Relaxed structures from a DFT study of the reaction Co* + MoF6(g) → [1 Mo in Co's place, with 4 F adsorbed]* + CoF2(g) at a top Co atom (originally bonded to 5 O) on bare CoO(100)

They can include metastable forms and reference structures, such as a clean host or a free molecule. Learned potentials proposed many of the starting structures, and made any amorphous part.

A slab (Co63F4MoO64, net moment 3 μB), relaxed in r2SCAN+rVV10 with the first 32 atoms held:
132
Lattice="11.9444 0 0 2.9861 11.9028 0 0 0 25" pbc="T T F"
Co 1.493 1.45 6.023
Co 4.479 1.45 6.024
Co 7.465 1.45 6.023
Co 10.451 1.45 6.024
O 2.986 2.96 6
O 5.972 2.96 6
O 8.958 2.96 6
O 11.944 2.96 6
Co 1.493 4.425 6.023
Co 4.479 4.425 6.024
Co 7.465 4.425 6.024
Co 10.452 4.425 6.024
O 2.986 5.935 6
O 5.972 5.935 6
O 8.958 5.935 6
O 11.944 5.935 6
Co 4.479 7.401 6.023
Co 7.465 7.401 6.024
Co 10.451 7.401 6.024
Co 13.438 7.401 6.024
O 2.986 8.911 6
O 5.972 8.911 6
O 8.958 8.911 6
O 11.944 8.911 6
Co 4.479 10.377 6.023
Co 7.465 10.377 6.024
Co 10.451 10.377 6.023
Co 13.438 10.377 6.024
O 2.986 11.887 6
O 5.972 11.887 6
O 8.958 11.887 6
O 11.944 11.887 6
Co 2.991 0.025 8.097
Co 5.973 0.03 8.09
Co 8.96 0.022 8.092
Co 11.948 0.021 8.095
O 1.505 1.513 8.122
O 4.479 1.523 8.125
O 7.46 1.526 8.118
O 10.446 1.507 8.107
Co 2.985 3.008 8.118
Co 5.959 3.01 8.114
Co 8.953 3.003 8.095
Co 11.945 2.996 8.097
O 1.478 4.481 8.138
O 4.483 4.486 8.129
O 7.449 4.505 8.134
O 10.445 4.497 8.12
Co 2.988 5.962 8.087
Co 5.953 5.97 8.125
Co 8.955 5.979 8.102
Co 11.953 5.97 8.104
O 4.497 7.472 8.105
O 7.453 7.452 8.136
O 10.45 7.462 8.119
O 13.438 7.476 8.091
Co 2.992 8.944 8.099
Co 5.972 8.95 8.099
Co 8.962 8.943 8.096
Co 11.951 8.944 8.098
O 4.478 10.436 8.12
O 7.471 10.433 8.115
O 10.458 10.44 8.11
O 13.446 10.435 8.116
O 3.005 5.996 10.118
O 2.998 0.023 10.195
O 5.984 0.039 10.186
O 8.954 0.023 10.199
Co 1.491 1.521 10.216
Co 4.476 1.539 10.236
Co 7.455 1.526 10.212
Co 10.448 1.504 10.205
O 8.945 2.991 10.194
O 11.925 2.971 10.172
O 5.942 3.056 10.249
Co 7.466 4.496 10.23
Co 10.454 4.477 10.206
O 8.959 5.99 10.218
O 11.968 6.023 10.214
Co 4.462 7.442 10.214
Co 13.487 7.427 10.197
Co 7.467 7.478 10.227
Co 10.481 7.471 10.232
O 2.997 8.92 10.242
O 5.962 8.944 10.214
O 11.987 8.943 10.207
O 8.987 8.954 10.199
Co 4.496 10.445 10.219
Co 13.437 10.438 10.215
Co 7.485 10.458 10.202
Co 10.456 10.455 10.198
O 14.924 11.897 10.199
O 3.001 3.018 10.28
Co 1.543 4.524 10.296
Co 4.425 4.53 10.324
O 5.925 5.99 10.342
Co 2.996 0.092 12.298
Co 5.958 0.099 12.296
Co 8.957 0.077 12.301
Co 11.935 0.066 12.295
O 1.458 1.458 12.286
O 4.482 1.534 12.3
O 7.473 1.523 12.317
O 10.427 1.527 12.321
Co 6.078 2.989 12.346
Co 8.977 3.027 12.308
Co 11.887 2.97 12.303
O 1.273 4.383 12.256
O 7.542 4.481 12.331
O 10.393 4.497 12.325
Co 11.933 5.869 12.297
Co 9.017 5.999 12.312
O 10.534 7.463 12.337
O 7.526 7.573 12.305
F 4.568 7.712 12.337
F 13.392 7.683 12.314
Co 8.994 9.005 12.289
Co 2.999 9.133 12.293
Co 6.118 9.107 12.291
Co 11.831 9.072 12.276
O 4.517 10.475 12.326
O 7.518 10.518 12.309
O 10.425 10.499 12.311
O 13.418 10.483 12.336
Co 2.873 2.973 12.405
Co 6.182 6.011 12.396
O 4.651 4.427 12.58
O 2.797 6.07 14.245
Mo 3.93 4.834 14.346
F 5.67 5.954 14.295
O 3.04 3.325 14.376
F 4.512 4.711 16.11

A slab (Co63F4MoO64, net moment 3 μB), relaxed in r2SCAN+rVV10 with the first 32 atoms held:
132
Lattice="11.9444 0 0 2.9861 11.9028 0 0 0 25" pbc="T T F"
Co 1.493 1.45 6.023
Co 4.479 1.45 6.024
Co 7.465 1.45 6.023
Co 10.451 1.45 6.024
O 2.986 2.96 6
O 5.972 2.96 6
O 8.958 2.96 6
O 11.944 2.96 6
Co 1.493 4.425 6.023
Co 4.479 4.425 6.024
Co 7.465 4.425 6.024
Co 10.452 4.425 6.024
O 2.986 5.935 6
O 5.972 5.935 6
O 8.958 5.935 6
O 11.944 5.935 6
Co 4.479 7.401 6.023
Co 7.465 7.401 6.024
Co 10.451 7.401 6.024
Co 13.438 7.401 6.024
O 2.986 8.911 6
O 5.972 8.911 6
O 8.958 8.911 6
O 11.944 8.911 6
Co 4.479 10.377 6.023
Co 7.465 10.377 6.024
Co 10.451 10.377 6.023
Co 13.438 10.377 6.024
O 2.986 11.887 6
O 5.972 11.887 6
O 8.958 11.887 6
O 11.944 11.887 6
Co 2.976 0.024 8.098
Co 5.965 0.021 8.091
Co 8.96 0.019 8.094
Co 11.944 0.026 8.102
O 1.489 1.518 8.12
O 4.473 1.512 8.113
O 7.471 1.51 8.103
O 10.455 1.514 8.115
Co 2.987 3.002 8.102
Co 5.974 3.002 8.097
Co 8.961 3.003 8.094
Co 11.948 3.003 8.098
O 1.49 4.488 8.096
O 4.486 4.478 8.136
O 7.467 4.499 8.118
O 10.458 4.496 8.119
Co 3.002 5.978 8.085
Co 5.962 5.974 8.12
Co 8.962 5.978 8.097
Co 11.955 5.979 8.1
O 4.486 7.48 8.122
O 7.46 7.462 8.127
O 10.462 7.462 8.118
O 13.44 7.482 8.106
Co 2.994 8.94 8.126
Co 5.954 8.942 8.116
Co 8.952 8.945 8.093
Co 11.952 8.949 8.102
O 4.458 10.44 8.134
O 7.448 10.433 8.118
O 10.453 10.433 8.111
O 13.452 10.434 8.136
O 2.993 6.006 10.125
O 2.984 0.044 10.197
O 5.961 0.026 10.186
O 8.938 0.025 10.196
O 11.934 0.046 10.224
Co 1.491 1.538 10.231
Co 4.481 1.531 10.208
Co 7.464 1.516 10.196
Co 10.448 1.514 10.206
O 2.955 3.013 10.23
O 5.997 2.993 10.177
O 8.985 2.992 10.199
O 11.965 3.046 10.211
Co 1.546 4.544 10.183
Co 7.481 4.489 10.212
Co 10.466 4.498 10.224
O 8.996 5.977 10.2
O 11.991 5.992 10.247
Co 13.469 7.443 10.226
Co 7.437 7.469 10.227
Co 10.451 7.482 10.215
O 5.904 8.94 10.235
O 11.956 8.933 10.222
O 8.948 8.952 10.189
Co 7.442 10.444 10.208
Co 13.425 10.444 10.232
Co 4.469 10.452 10.237
Co 10.429 10.45 10.2
Co 4.453 4.536 10.278
O 5.974 5.997 10.258
Co 4.45 7.422 10.315
O 2.976 8.922 10.333
Co 2.967 0.112 12.307
Co 5.954 0.062 12.301
Co 8.933 0.079 12.311
Co 11.955 0.109 12.328
O 4.484 1.461 12.34
O 7.476 1.528 12.342
Co 11.854 2.942 12.286
Co 3.105 3.022 12.319
Co 6.023 2.955 12.305
Co 8.95 3.013 12.307
O 4.611 4.3 12.255
F 1.349 4.467 12.296
O 7.543 4.489 12.264
O 10.466 4.49 12.329
Co 8.889 6.031 12.28
Co 11.746 6.009 12.296
O 7.442 7.505 12.283
O 10.396 7.523 12.343
Co 8.904 8.986 12.289
Co 6.029 9.074 12.339
Co 11.787 9.107 12.292
O 7.461 10.461 12.293
O 10.377 10.503 12.312
O 13.362 10.508 12.302
O 4.501 10.588 12.316
O 10.426 1.516 12.354
O 1.501 1.633 12.365
Co 5.961 5.865 12.391
F 13.184 7.565 12.365
Co 2.962 9.179 12.382
O 4.557 7.656 12.548
O 2.981 5.804 14.272
Mo 4.193 6.964 14.339
F 3.056 8.688 14.284
O 5.724 6.105 14.372
F 4.324 7.562 16.098

A slab (Co63F4MoO64, net moment 3 μB), relaxed in r2SCAN+rVV10 with the first 32 atoms held:
132
Lattice="11.9444 0 0 2.9861 11.9028 0 0 0 25" pbc="T T F"
Co 1.493 1.45 6.023
Co 4.479 1.45 6.024
Co 7.465 1.45 6.023
Co 10.451 1.45 6.024
O 2.986 2.96 6
O 5.972 2.96 6
O 8.958 2.96 6
O 11.944 2.96 6
Co 1.493 4.425 6.023
Co 4.479 4.425 6.024
Co 7.465 4.425 6.024
Co 10.452 4.425 6.024
O 2.986 5.935 6
O 5.972 5.935 6
O 8.958 5.935 6
O 11.944 5.935 6
Co 4.479 7.401 6.023
Co 7.465 7.401 6.024
Co 10.451 7.401 6.024
Co 13.438 7.401 6.024
O 2.986 8.911 6
O 5.972 8.911 6
O 8.958 8.911 6
O 11.944 8.911 6
Co 4.479 10.377 6.023
Co 7.465 10.377 6.024
Co 10.451 10.377 6.023
Co 13.438 10.377 6.024
O 2.986 11.887 6
O 5.972 11.887 6
O 8.958 11.887 6
O 11.944 11.887 6
Co 2.978 0.022 8.094
Co 5.974 0.026 8.09
Co 8.956 0.027 8.1
Co 11.949 0.03 8.106
O 1.505 1.532 8.134
O 4.477 1.533 8.125
O 7.453 1.533 8.132
O 10.448 1.518 8.12
Co 2.993 3.008 8.124
Co 5.962 3.01 8.133
Co 8.955 2.999 8.101
Co 11.947 2.994 8.105
O 1.491 4.471 8.104
O 4.488 4.468 8.14
O 7.461 4.482 8.131
O 10.454 4.49 8.124
Co 2.99 5.978 8.063
Co 5.964 5.974 8.1
Co 8.959 5.967 8.103
Co 11.951 5.968 8.105
O 10.458 7.448 8.126
O 4.481 7.485 8.108
O 7.475 7.455 8.114
O 13.421 7.481 8.085
Co 2.984 8.95 8.112
Co 5.969 8.947 8.098
Co 8.966 8.944 8.09
Co 11.946 8.953 8.094
O 4.462 10.442 8.115
O 7.468 10.437 8.107
O 10.459 10.437 8.105
O 13.444 10.445 8.126
O 2.947 6.015 10.073
O 2.966 0.015 10.165
O 5.991 0.008 10.169
O 8.942 0.027 10.202
O 11.943 0.046 10.214
Co 4.472 1.532 10.199
Co 7.434 1.528 10.246
Co 10.444 1.501 10.215
O 8.958 2.987 10.225
O 11.955 3.026 10.218
Co 1.544 4.521 10.19
Co 7.443 4.469 10.23
Co 10.463 4.481 10.235
O 5.986 5.994 10.19
O 8.978 5.951 10.225
Co 4.451 7.435 10.237
Co 7.475 7.481 10.204
Co 10.473 7.462 10.226
Co 13.459 7.451 10.179
O 8.985 8.935 10.19
O 11.963 8.936 10.209
O 5.97 8.951 10.185
Co 4.474 10.436 10.218
Co 7.467 10.441 10.199
Co 10.449 10.445 10.197
Co 13.435 10.446 10.233
Co 1.514 1.545 10.26
O 5.919 3.055 10.345
Co 4.414 4.579 10.304
O 11.974 5.967 10.263
O 2.968 8.951 10.278
O 3.004 3.056 10.371
O 4.46 1.335 12.178
Co 2.963 0.047 12.276
Co 5.952 0.027 12.282
Co 8.929 0.061 12.318
Co 11.957 0.076 12.321
O 10.412 1.491 12.344
Co 11.826 2.89 12.314
Co 8.93 3.012 12.305
F 1.322 4.363 12.277
O 4.331 5.039 12.348
Co 6.164 5.999 12.262
Co 8.964 5.978 12.289
Co 11.823 5.972 12.349
O 7.531 7.473 12.305
O 10.474 7.497 12.338
F 13.258 7.542 12.279
O 4.606 7.623 12.268
Co 6.022 9.043 12.299
Co 8.956 8.972 12.29
Co 11.828 9.088 12.28
O 7.482 10.402 12.284
O 4.496 10.546 12.31
O 10.409 10.492 12.323
O 13.398 10.475 12.314
O 7.459 1.521 12.353
O 1.497 1.573 12.368
O 7.47 4.47 12.352
O 10.449 4.485 12.385
Co 3.016 9.123 12.38
Co 3.142 2.962 12.525
Co 5.985 2.952 12.501
Mo 3.791 6.331 13.658
F 4.591 3.092 13.893
F 3.103 8.202 14.143
O 2.316 5.692 14.24
O 4.997 6.153 14.837

A slab (Co63F4MoO64, net moment 3 μB), relaxed in r2SCAN+rVV10 with the first 32 atoms held:
132
Lattice="11.9444 0 0 2.9861 11.9028 0 0 0 25" pbc="T T F"
Co 1.493 1.45 6.023
Co 4.479 1.45 6.024
Co 7.465 1.45 6.023
Co 10.451 1.45 6.024
O 2.986 2.96 6
O 5.972 2.96 6
O 8.958 2.96 6
O 11.944 2.96 6
Co 1.493 4.425 6.023
Co 4.479 4.425 6.024
Co 7.465 4.425 6.024
Co 10.452 4.425 6.024
O 2.986 5.935 6
O 5.972 5.935 6
O 8.958 5.935 6
O 11.944 5.935 6
Co 4.479 7.401 6.023
Co 7.465 7.401 6.024
Co 10.451 7.401 6.024
Co 13.438 7.401 6.024
O 2.986 8.911 6
O 5.972 8.911 6
O 8.958 8.911 6
O 11.944 8.911 6
Co 4.479 10.377 6.023
Co 7.465 10.377 6.024
Co 10.451 10.377 6.023
Co 13.438 10.377 6.024
O 2.986 11.887 6
O 5.972 11.887 6
O 8.958 11.887 6
O 11.944 11.887 6
Co 2.978 0.028 8.097
Co 5.967 0.027 8.09
Co 8.96 0.021 8.089
Co 11.946 0.029 8.099
O 1.495 1.523 8.126
O 4.469 1.519 8.127
O 7.47 1.511 8.104
O 10.458 1.516 8.118
Co 2.994 3.008 8.118
Co 5.973 3.003 8.113
Co 8.961 3.004 8.096
Co 11.951 3.004 8.105
O 1.493 4.482 8.101
O 7.465 4.504 8.129
O 10.46 4.498 8.124
Co 2.995 5.964 8.081
Co 5.96 5.966 8.131
Co 8.959 5.977 8.1
Co 11.956 5.973 8.102
O 4.49 7.476 8.102
O 7.457 7.457 8.133
O 10.457 7.461 8.119
O 13.429 7.477 8.095
Co 2.984 8.943 8.099
Co 5.964 8.948 8.101
Co 8.951 8.943 8.095
Co 11.95 8.947 8.098
O 4.463 10.44 8.12
O 7.456 10.436 8.114
O 10.453 10.428 8.111
O 13.444 10.438 8.119
O 4.492 4.48 8.155
O 2.973 6.001 10.108
O 2.97 0.032 10.194
O 5.973 0.014 10.175
O 8.956 0.004 10.189
O 11.935 0.028 10.215
Co 1.495 1.544 10.237
Co 4.478 1.544 10.23
Co 7.473 1.51 10.198
Co 10.453 1.517 10.21
O 6.007 2.987 10.206
O 8.987 2.986 10.193
O 11.97 3.052 10.225
Co 1.547 4.534 10.226
Co 7.466 4.487 10.232
Co 10.459 4.49 10.23
O 8.984 5.982 10.208
O 11.984 6.002 10.25
Co 4.439 7.434 10.213
Co 13.471 7.434 10.211
Co 7.432 7.469 10.237
Co 10.455 7.484 10.212
O 2.962 8.931 10.245
O 8.952 8.94 10.2
O 11.97 8.928 10.225
O 5.922 8.954 10.211
Co 10.435 10.448 10.196
Co 13.425 10.448 10.214
Co 4.474 10.456 10.218
Co 7.456 10.457 10.199
O 2.958 3.03 10.299
Co 4.448 4.536 10.34
O 5.942 6.013 10.302
Co 2.963 0.087 12.296
Co 5.963 0.072 12.289
Co 8.955 0.071 12.298
Co 11.95 0.102 12.317
O 4.464 1.422 12.284
O 7.531 1.494 12.293
O 10.428 1.514 12.319
O 1.448 1.568 12.339
Co 11.83 2.942 12.316
Co 8.919 3.052 12.311
O 4.673 4.288 12.317
F 1.246 4.527 12.328
O 10.444 4.497 12.347
O 7.575 4.552 12.289
Co 8.93 6.044 12.283
Co 11.739 6.017 12.302
O 7.433 7.543 12.325
F 4.464 7.762 12.317
Co 8.92 9.008 12.296
Co 6.07 9.089 12.292
Co 11.8 9.103 12.286
Co 2.961 9.166 12.286
O 4.485 10.523 12.338
O 7.483 10.482 12.296
O 10.395 10.499 12.31
O 13.398 10.477 12.341
Co 6.071 2.889 12.37
Co 3.032 2.971 12.427
Co 6.038 5.938 12.439
O 10.427 7.533 12.36
F 13.299 7.627 12.384
O 3.081 3.709 14.28
O 5.235 5.928 14.251
O 5.927 3.103 14.399
Mo 4.694 4.301 14.683
F 4.603 4.415 16.529

A slab (Co63F4MoO64, net moment 3 μB), relaxed in r2SCAN+rVV10 with the first 32 atoms held:
132
Lattice="11.9444 0 0 2.9861 11.9028 0 0 0 25" pbc="T T F"
Co 1.493 1.45 6.023
Co 4.479 1.45 6.024
Co 7.465 1.45 6.023
Co 10.451 1.45 6.024
O 2.986 2.96 6
O 5.972 2.96 6
O 8.958 2.96 6
O 11.944 2.96 6
Co 1.493 4.425 6.023
Co 4.479 4.425 6.024
Co 7.465 4.425 6.024
Co 10.452 4.425 6.024
O 2.986 5.935 6
O 5.972 5.935 6
O 8.958 5.935 6
O 11.944 5.935 6
Co 4.479 7.401 6.023
Co 7.465 7.401 6.024
Co 10.451 7.401 6.024
Co 13.438 7.401 6.024
O 2.986 8.911 6
O 5.972 8.911 6
O 8.958 8.911 6
O 11.944 8.911 6
Co 4.479 10.377 6.023
Co 7.465 10.377 6.024
Co 10.451 10.377 6.023
Co 13.438 10.377 6.024
O 2.986 11.887 6
O 5.972 11.887 6
O 8.958 11.887 6
O 11.944 11.887 6
Co 2.98 0.026 8.1
Co 5.967 0.029 8.087
Co 8.959 0.023 8.093
Co 11.948 0.026 8.099
O 1.498 1.522 8.128
O 4.464 1.521 8.125
O 7.467 1.514 8.109
O 10.457 1.513 8.115
Co 2.991 3.011 8.12
Co 5.967 3.007 8.109
Co 8.96 3.002 8.094
Co 11.951 3.001 8.106
O 1.489 4.482 8.105
O 7.465 4.503 8.126
O 10.46 4.496 8.126
Co 2.992 5.965 8.08
Co 5.959 5.967 8.131
Co 8.96 5.975 8.101
Co 11.957 5.971 8.105
O 4.49 7.477 8.102
O 7.459 7.455 8.132
O 10.458 7.455 8.124
O 13.428 7.479 8.091
Co 2.988 8.945 8.101
Co 5.968 8.947 8.101
Co 8.955 8.941 8.095
Co 11.946 8.949 8.094
O 4.468 10.44 8.123
O 7.46 10.436 8.112
O 10.452 10.433 8.106
O 13.445 10.438 8.121
O 4.487 4.484 8.155
O 2.969 6.002 10.101
O 2.981 0.032 10.202
O 5.975 0.014 10.172
O 8.953 0.015 10.199
O 11.935 0.018 10.21
Co 1.493 1.533 10.238
Co 4.479 1.541 10.224
Co 7.458 1.52 10.207
Co 10.453 1.506 10.208
O 5.977 3.007 10.194
O 8.983 2.978 10.19
O 11.96 3.034 10.226
Co 1.548 4.521 10.236
Co 7.461 4.483 10.223
Co 10.463 4.487 10.229
O 8.978 5.968 10.214
Co 4.451 7.429 10.216
Co 13.467 7.439 10.188
Co 7.445 7.467 10.234
Co 10.461 7.473 10.22
O 8.964 8.941 10.2
O 11.957 8.942 10.205
O 5.941 8.953 10.207
Co 4.482 10.446 10.225
Co 13.429 10.44 10.219
Co 7.465 10.454 10.198
Co 10.437 10.453 10.191
O 2.953 3.03 10.315
Co 4.43 4.55 10.337
O 5.947 6.012 10.308
O 11.993 5.991 10.264
O 2.978 8.924 10.25
Co 2.979 0.076 12.304
Co 5.974 0.079 12.29
Co 8.932 0.081 12.304
Co 11.946 0.063 12.315
O 4.517 1.446 12.286
O 1.443 1.514 12.329
O 7.473 1.536 12.308
O 10.409 1.5 12.336
Co 11.815 2.908 12.323
Co 6.012 2.996 12.341
Co 8.945 3.03 12.285
F 1.235 4.436 12.336
O 4.613 4.371 12.343
O 7.552 4.472 12.286
O 10.442 4.51 12.341
Co 8.939 6.022 12.3
Co 11.796 6.007 12.319
O 7.482 7.537 12.317
F 4.545 7.743 12.315
F 13.264 7.68 12.297
Co 8.943 9.003 12.295
Co 2.975 9.116 12.302
Co 6.1 9.086 12.292
Co 11.796 9.117 12.277
O 4.495 10.49 12.333
O 7.496 10.49 12.299
O 10.404 10.515 12.321
O 13.414 10.475 12.33
Co 3.047 2.898 12.435
Co 6.1 5.929 12.444
O 10.449 7.519 12.351
O 2.808 6.169 13.845
O 3.299 3.377 14.302
O 5.604 5.685 14.298
Mo 3.929 5.051 14.453
F 3.772 5.213 16.3
